Calculated properties

Formula, Symmetry, Theory, Remark, Result
BaGa2Se4, I422, r²SCAN and r²SCAN+rVV10, signs depend on the cell's orientation, ionic contribution to the clamped EO tensor element r41 -0.27 pm/V
Rb2Be2Si2O7, Pnn2, r2SCAN meta-GGA, signs depend on the cell's orientation, ionic contribution to the clamped EO tensor element r13 0.88 pm/V; ionic contribution to the clamped EO tensor element r33 -0.41 pm/V; ionic contribution to the clamped EO tensor element r51 0.36 pm/V; ionic contribution to the clamped EO tensor element r23 -0.17 pm/V; ionic contribution to the clamped EO tensor element r42 -0.14 pm/V